Computed values

Compound	Symmetry	System	Method	Remark	Result
ordered Hf<sub>0.5</sub>Zr<sub>0.5</sub>O<sub>2</sub>	Pc	N interstitial, an ordered alloy, in the lowest form on its migration path	HSE06	a rival form or path lies close; not checked against measurements	relaxation volume at charge -3, Fermi level at the top of the valence band 10.3 Å³; relaxation volume for q = -3, E<sub>F</sub> at the CBM 5.0 Å³
tetragonal SnO<sub>2</sub> (P42/mnm) with 3.12% of the O atoms replaced by F (1.7×10²¹ cm⁻³)	-	periodic array of neutral dopants, at the undoped r2SCAN lattice, no spin-orbit coupling	r2SCAN	not checked against measurements	n/N<sub>D</sub> 1
CH2CNHC(ads) → CH2CNC(ads) + H(ads) on the Co(0001) surface	-	-	harmonic transition-state theory on rev-vdW-DF2	this method missed its lab check on barriers	log10 of the forward rate constant in s⁻¹ at 200 °C 2.6; log10 of the forward rate constant in s⁻¹ at 300 °C 4.5; log10 of the forward rate constant in s⁻¹ at 400 °C 5.8; log10(k<sub>rev</sub>/s⁻¹) at 300 °C, per site at unit coverages 3.3
the reaction Ru(cyclo[C(CHCH3)CHCHCHCH])* → Ru* + cyclo[C(CHCH3)CHCHCHCH]* on Ru(0001)	-	-	harmonic transition-state theory on rev-vdW-DF2	this method missed its lab check on barriers; the barrier may be too low, as DFT didn't follow the whole path	log10 of the forward rate constant in s⁻¹ at 200 °C 7.8; log10 of the forward rate constant in s⁻¹ at 300 °C 8.8; log10 of the forward rate constant in s⁻¹ at 400 °C 9.4; log10(k<sub>rev</sub>/s⁻¹) at 300 °C, per site at unit coverages 4.6